Calculated properties

gaseous GaH2(thf), name: dihydrido(tetrahydrofuran)gallium | ωB97M-V//ωB97X-D3(BJ) (remark: not checked against measurements) | adiabatic ionization energy: 5.19 eV
gaseous AlBr2(NHMe2), name: dibromo(dimethylamine)aluminium | ωB97M-V//ωB97X-D3(BJ) (remark: not checked against measurements) | adiabatic ionization energy: 5.70 eV